Calculated properties

| compound | system | functional | remark | activation barrier (from the adsorbed state) [eV] | transition-state energy (relative to the separated reactants) [eV] | overall barrier (largest rise from any state to a later one, desorption included) [eV] |
|---|---|---|---|---|---|---|
| α-quartz SiO2(0001) with 9.7 F per nm² | etch step (*O)SiF3 + ClF3(g) → *OClF2 + SiF4(g) (ClF3 breaking the last Si-O back bond; once the site has reacted with 1 HF), 1.44 nm² cell | RPBE//r2SCAN+rVV10 | r2SCAN+rVV10 missed its lab check on barriers; a higher saddle may lie on the way; a lower path may exist; the saddle covers only a later part of the step | 2.54 | 2.74 | 2.74 |